{"formula": "Nb4W3", "sg": "P1", "xc": "DFT (r2SCAN)", "electronic density of states near the Fermi level (within about 0.4 eV) [states/eV per atom]": 0.784}
{"formula": "Mn5Li7O12", "sg": "P2/m", "case": "substitutional Fe on the Mn site (site 1 of 3), 1-in-10 replacement", "xc": "hybrid DFT (HSE06)", "remark": "doubtful: the cells may be in different spin or electronic states, so their differences needn't come from the stated change", "electronic density of states near the Fermi level (within about 0.4 eV) [states/eV per atom]": 0.032, "spin polarisation in the vicinity of the Fermi level [%]": -20.37}